First-principles data

When Ni3RhCu2Al2 [Fmm2] is calculated with r2SCAN (remark: doubtful: it includes the strain energy of another functional's geometry), the formation energy referenced to the Pmm2 phases of Ni2CuAl and Rh2CuAl is 20.80 meV per atom.